DFT results

* Cs2KMnI6 in P-3m1: r2SCAN+U+rVV10 net magnetic moment 0.4 μB/atom
* TiSi$_{2}$O$_{6}$ in Pbca: DFT (r2SCAN) r2SCAN gap without the coupling 3.84 eV
* K₃Ac₃US₈ in R3̄m, rhombohedral: r2SCAN+rVV10 mean Bader basin volume (K) 22.0 Å³, mean Bader basin volume (Ac) 25.5 Å³, mean Bader basin volume (U) 20.0 Å³, mean Bader basin volume (S) 37.1 Å³
* LuRh$_{4}$B$_{4}$ in P4$_{2}$/nmc: DFT (r2SCAN) interband ε2 (3 eV) 17, interband ε2 (5 eV) 8.3
* Ca$_{3}$Pd$_{7}$P$_{2}$ in Cmmm: DFT (r2SCAN) states at the Fermi level 0.52 per eV per atom
* C15H13Cl2NOS in P-1: hybrid DFT (HSE06) calculated band gap 2.4 eV
* Sc4Pt2Cu in R-3m: DFT (r2SCAN) states at Fermi level with spin-orbit coupling 0.68 per eV per atom, cohesive energy with spin-orbit coupling 5.21 eV/atom
* IrPt$_{2}$Sn$_{4}$ in R$\bar{3}$m: DFT (r2SCAN) (remark: metallic, and in good metals electrons carry most of the heat) bulk over shear modulus 2.93, longitudinal sound speed 3.99 km/s, transverse sound speed 1.93 km/s, mean sound speed 2.17 km/s, Debye temperature 234 K, minimum lattice thermal conductivity 0.57 W/(m K)
* Ba$_{3}$ZnAl$_{4}$ in Pmmn: DFT (r2SCAN) density 3.86 g/cm³
* SrPdPtGe$_{2}$ in P4/nmm: DFT (r2SCAN) plasma frequency 4.61 eV, rms Fermi velocity 6.00 ×10⁵ m/s, resistivity times mean free path 14.4 ×10⁻¹⁶ Ω m², lowest plasma frequency 2.98 eV, highest plasma frequency 5.23 eV, resistivity times mean free path along best axis 10.9 ×10⁻¹⁶ Ω m²
* Nb$_{7}$Ni$_{6}$ in R$\bar{3}$m: DFT (r2SCAN) bulk modulus 208 GPa
* LiCdCoF$_{6}$ in C2/c: r2SCAN+U mean electron effective mass 17.00 m_e
* SrAgRhF$_{6}$ in P312: DFT (r2SCAN) mean Bader charge (Ag) 0.78 e, mean Bader charge (Sr) 1.76 e, mean Bader charge (Rh) 1.68 e, mean Bader charge (F) -0.70 e
* La$_{4}$PS$_{3}$ in I4/mmm: r2SCAN+rVV10 formation energy -2.3 eV/atom
* Ag$_{8}$Al in I4/mmm: DFT (r2SCAN) shear modulus 30.1 GPa, Young's modulus 82.5 GPa, Poisson ratio 0.37, density 9.65 g/cm³, hydrostatic bulk modulus 106 GPa, universal anisotropy index 1.8
* TlPdH2Cl8 in P-1: r2SCAN+rVV10 calculated band gap 1.0 eV